{"compound": "Cu2AgAl3S6", "space_group": "C2", "method": "r²SCAN", "hole effective mass (harmonic mean over directions) [m_0]": 0.729, "highest phonon frequency at q = 0 for the cell used in the calculation [1/cm]": 453.3, "energy of mixing ΔE_mix (reference states: CuAlS₂ and AgAlS₂, both in space group P4̄m2) [meV/atom]": 13.21}
{"compound": "B₄NAs₂Bi", "space_group": "I4̄", "method": "r²SCAN", "hole effective mass (harmonic mean over directions) [m_0]": 0.305}
{"compound": "MgGa₂O₄", "space_group": "Cmcm", "method": "r²SCAN+rVV10", "remark": "doubtful", "hole effective mass (harmonic mean over directions) [m_0]": 1.541}
{"compound": "Rb₂GaAlO₄", "space_group": "I4̄", "method": "r²SCAN", "hole effective mass (harmonic mean over directions) [m_0]": 2.463}
{"compound": "BaPbBO₃Br", "space_group": "P3", "method": "r²SCAN", "hole effective mass (harmonic mean over directions) [m_0]": 2.207, "highest phonon frequency at q = 0 for the cell used in the calculation [1/cm]": 1219}
{"compound": "SiSe₂", "space_group": "I4̄2d", "system": "same cell size and shape as GeSe₂", "method": "GGA-PBEsol", "hole effective mass (harmonic mean over directions) [m_0]": 0.970}
{"compound": "GaAl₄As₄Sb", "space_group": "I4̄m2", "method": "r²SCAN", "hole effective mass (harmonic mean over directions) [m_0]": 0.236}
{"compound": "Os₄Si₃Ge", "space_group": "R3", "method": "MS-PBEl", "hole effective mass (harmonic mean over directions) [m_0]": 1.128}
{"compound": "SrCaS₆", "space_group": "P4̄", "method": "optB88-vdW", "remark": "doubtful", "hole effective mass (harmonic mean over directions) [m_0]": 1.291}
{"compound": "SrGe2Cl6", "space_group": "C2/m", "method": "rVV10", "remark": "doubtful", "hole effective mass (harmonic mean over directions) [m_0]": 1.946}
{"compound": "Na₂TlAsSe₄", "space_group": "I4̄2m", "method": "r²SCAN", "remark": "doubtful", "hole effective mass (harmonic mean over directions) [m_0]": 0.821}
{"compound": "Al2PBi", "space_group": "Pmc21", "method": "MGGAC", "hole effective mass (harmonic mean over directions) [m_0]": 0.318}
{"compound": "NaPbIrH₆", "space_group": "P3m1", "method": "GGA-PBEsol", "hole effective mass (harmonic mean over directions) [m_0]": 1.018, "C11 [GPa]": 62.30, "C12 [GPa]": 19.38, "C13 [GPa]": 7.11, "C33 [GPa]": 19.01}
{"compound": "MgSnF₆", "space_group": "C2/m", "method": "AK13", "remark": "doubtful", "hole effective mass (harmonic mean over directions) [m_0]": 4.071}
{"compound": "Rb₃K₂AgO₂Te", "space_group": "P4̄m2", "method": "GGA-PBEsol", "remark": "doubtful", "hole effective mass (harmonic mean over directions) [m_0]": 1.912}
{"compound": "GaSeI", "space_group": "P2₁/m", "method": "PBEsol+D3(BJ)", "remark": "doubtful: it relaxed to a cell whose proportions differ from the given one's by over 8%", "hole effective mass (harmonic mean over directions) [m_0]": 0.405, "Hill shear modulus [GPa]": 13.48, "aggregate Young's modulus Y (VRH) [GPa]": 33.59, "Poisson's ratio from the Hill-averaged bulk and shear moduli": 0.246}